Calculated properties

- Ni4GeSi3 (Pm, no. 6): WC theoretical bandgap energy 0.00 eV